First-principles data

MgTiRhGa in F-43m / WC / hole effective mass mh* harmonically averaged over directions: 0.925 m0
SnRh₂Ba in R3̄m, +1.5% uniaxial strain along [0001], other dimensions held / HSE06 / calculated energy gap: 0.00 eV
MgBe2ZnS4 in P-42m, +2% biaxial strain in the (001) plane / LDA (remark: without LO-TO splitting) / highest-frequency Γ mode without LO–TO splitting: 551 cm-1
titanium orthosilicate in Pmc2₁ / PBEsol (remark: without LO-TO splitting) / highest-frequency Γ mode without LO–TO splitting: 1135 cm-1
SnCdLi₂Te₄ in I4̄2m / MACE-MPA-0 (machine-learned potential) / formation energy: -0.58 eV atom⁻¹
AgCuAsO4 in I-4, +1.5% shear strain between [100] and [001] / r2SCAN / average nearest-neighbour interatomic distance: 1.830 Å
AlCa₃O in Pm3̄m, -1% uniaxial strain along [110] / LDA (remark: doubtful: the k-mesh, or the interpolation on it, may be too coarse) / volume: 21.3 Å^3/atom
Ni₂RhMgC in P4/mmm / PBEsol / formation energy: -0.21 eV atom⁻¹
Sr₄Se₃Te in I4/mmm / r2SCAN / density ρ: 4.546 g/cm3 / average nearest-neighbour interatomic distance: 3.149 Å / length of lattice vector a: 6.399 Å / unit-cell parameter c: 12.76 Å / mean bond length between the Sr site and its 6 nearest neighbours: 3.197 Å
ZnPt₃Ca₂ in R3̄m / AM05 / volume: 18.0 Å^3/atom
AlSiO₃ in P3̄1m / PBEsol / hole effective mass mh* harmonically averaged over directions: 0.823 m0 / G_VRH: 74.63 GPa / polycrystalline Young's modulus (Hill): 191.5 GPa / elastic tensor component C11: 357.2 GPa / elastic tensor component C12: 103.7 GPa / elastic tensor component C13: 65.58 GPa
AgNi₄Zr in F4̄3m, -1.2% biaxial strain in the (001) plane / r2SCAN+SOC / calculated energy gap: 0.00 eV